According to r²SCAN, the interface between Zr$_3$Mn and a-HfO$_2$ (remark: a learned potential made the glass) has a Φ$_m$ of the separated electrode of 3.36 eV and an unrelaxed work of separation of 3.76 J/m^2. According to r²SCAN, RuSc on amorphous HfO2 (remark: a learned potential made the glass) has a Φ$_m$ of the separated electrode of 3.13 eV and an unrelaxed work of separation of 3.68 J/m^2. At the r²SCAN level, Ni3Sr on amorphous HfO2 (remark: a learned potential made the glass) shows a Φ$_m$ of the separated electrode of 2.57 eV and an unrelaxed work of separation of 2.16 J/m^2. According to r²SCAN, the interface between AlMo and a-ZrO$_2$ (remark: a learned potential made the glass) has a Φ$_m$ of the separated electrode of 4.16 eV and an unrelaxed work of separation of 2.47 J/m^2. According to r²SCAN, the interface between Hf$_3$Tl and a-Al$_2$O$_3$ (remark: a learned potential made the glass) has a Φ$_m$ of the separated electrode of 3.65 eV and an unrelaxed work of separation of 2.27 J/m^2. At the r²SCAN level, HfTl on amorphous ZrO2 (remark: a learned potential made the glass) shows a Φ$_m$ of the separated electrode of 3.62 eV and an unrelaxed work of separation of 2.13 J/m^2. At the r²SCAN level, CaPb on amorphous Al2O3 (remark: a learned potential made the glass) shows a Φ$_m$ of the separated electrode of 2.65 eV and an unrelaxed work of separation of 1.72 J/m^2. According to r²SCAN, AgTi on amorphous Al2O3 (remark: a learned potential made the glass) has a Φ$_m$ of the separated electrode of 3.79 eV and an unrelaxed work of separation of 1.31 J/m^2. According to r²SCAN, the interface between Ba and a-HfO$_2$ (remark: a learned potential made the glass) has a Φ$_m$ of the separated electrode of 2.31 eV. According to r²SCAN, the interface between Sn$_3$Ir and a-HfO$_2$ (remark: a learned potential made the glass) has a Φ$_m$ of the separated electrode of 4.28 eV and an unrelaxed work of separation of 0.427 J/m^2. At the r²SCAN level, the interface between W$_3$Ni and a-Al$_2$O$_3$ (remark: a learned potential made the glass) shows a Φ$_m$ of the separated electrode of 4.32 eV and an unrelaxed work of separation of 2.27 J/m^2. At the r²SCAN level, the interface between W$_3$Co and a-HfSiO$_4$ (remark: a learned potential made the glass) shows a Φ$_m$ of the separated electrode of 4.24 eV and an unrelaxed work of separation of 1.75 J/m^2. According to r²SCAN, AuPt on amorphous ZrO2 (remark: a learned potential made the glass) has a Φ$_m$ of the separated electrode of 5.25 eV and an unrelaxed work of separation of 0.971 J/m^2. According to r²SCAN, the interface between NiTc and a-Al$_2$O$_3$ (remark: a learned potential made the glass) has a Φ$_m$ of the separated electrode of 4.47 eV and an unrelaxed work of separation of 1.73 J/m^2. According to r²SCAN, the interface between Tc and a-HfSiO$_4$ (remark: a learned potential made the glass) has a Φ$_m$ of the separated electrode of 4.17 eV and an unrelaxed work of separation of 1.62 J/m^2. According to r²SCAN, the interface between AgCa and a-HfO$_2$ (remark: a learned potential made the glass) has a Φ$_m$ of the separated electrode of 2.79 eV and an unrelaxed work of separation of 2.68 J/m^2.